DFT results

| Crystal | Symmetry | Theory | Result |
|---|---|---|---|
| IrBe5 | F-43m | r2SCAN | Ir-site Vzz 0.00 ×10²¹ V/m² |
| Al1 P1 Se1 | P2₁/m | r2SCAN+rVV10 shifted to the HSE06 gap | computed absorption threshold measured from the band-gap energy 1.17 eV; direct-transition absorption onset at α = 10 × 10⁴ cm⁻¹ 3.99 eV; direct-transition absorption coefficient α(589 nm) 0.53 per μm; photovoltaic efficiency limit of a 0.5 μm film from direct optical transitions 11.1 % |
| Co2 Cu1 Nb1 | P4/mmm | r2SCAN | Nb-site Vzz 1.49 ×10²¹ V/m²; (Vxx − Vyy)/Vzz at the Nb site 0.00; Nb NQCC (absolute value) 11.6 MHz; highest-frequency Nb NQR line 1.93 MHz; Co-site Vzz -2.71 ×10²¹ V/m²; (Vxx − Vyy)/Vzz at the Co site 0.08 |
| Fe3Pd3Pt2 | Cmmm | r2SCAN | N(EF) 0.53 per eV per atom |
| Am6VO12 | R-3 | r2SCAN | mean Am Bader volume 17.0 Å^3; mean V Bader volume 7.0 Å^3; mean O Bader volume 13.2 Å^3 |
| Ba2Au3ZnGa4 | P-4m2 | r2SCAN | occupation n_5p per Ba atom 6.0; occupied Ba 5p band center relative to the Fermi level -13.44 eV; occupation n_5d per Au atom 9.6; occupied Au 5d band center relative to the Fermi level -4.92 eV; occupation n_3d per Zn atom 10; occupied Zn 3d band center relative to the Fermi level -7.35 eV |
| C3 F2 K2 O9 Pb3 | P6₃/mmc | r2SCAN+rVV10 | pressure coefficient of the band gap dE_g/dP 0.8 meV/GPa; computed dE_g/d ln V -0.04 eV; computed change in the smallest direct energy gap per unit volumetric strain -5.00 eV; bulk modulus −V(∂P/∂V) 53.9 GPa |
| Al3 Au3 La1 | Pmmn | r2SCAN | Re(ε) at 633 nm -3.3; absorptive part ε2 of the complex permittivity for 633 nm light 16 |